Computed values

Task: estimate the HSE06 on r2SCAN+rVV10 geometries result for polar orthorhombic (Pca21) ZrO2 with Lu on 3.12% of the cation sites and Ta on 3.12% of the cation sites (stress-free, one quasi-random Zr30LuTaO64 cell, uniform polarization reversal with oxygen crossing the cation planes, through Pbcm) (remark: not checked against measurements).
Answer: polarization reversal barrier 165.1 meV per formula unit

Q: What does DFT-PBEsol give for Pca2₁ Hf0.5Zr0.5O2 with 12.5% Nb on cation sites and 6.25% N on anion sites (σ = 0, Hf14Zr14Nb4O60N4 SQS (one configuration), lowest path found for P reversal of 32 f.u., no constraint on the path) (remark: not checked against measurements)?
A: The polarization reversal barrier is 50.6 meV per formula unit.

Task: estimate the DFT-r2SCAN result for polar orthorhombic (Pca21) ZrO2 with Ti on 6.25% of the cation sites ((001) thin film, -1% epitaxial strain, one Zr30Ti2O64 SQS supercell, lowest unconstrained path found for ferroelectric switching of 32 f.u.) (remark: not checked against measurements; the path passes a structure below both polar states).
Answer: polarization reversal barrier 32.2 meV per formula unit

Q: What does r2SCAN+rVV10 give for ZrO2 in the polar orthorhombic Pca2₁ phase with La on 12.5% of the cation sublattice, layered by filling adjacent cation planes ⊥ b in turn, and charge-compensating vacancies on 3.12% of O sites (shift-across path via Pbcm (O crosses the cation planes), homogeneous reversal, Zr28La4O62 cell, zero stress) (remark: not checked against measurements; includes an atom's hop to another site)?
A: The polarization reversal barrier is 114.5 meV per formula unit, the relative energy of the reversed state (initial state = 0, dopants not redistributed) is 15.0 meV per formula unit and the ferroelectric polarization Ps along c, half of the total reversal 2P_s is 65.2 μC/cm².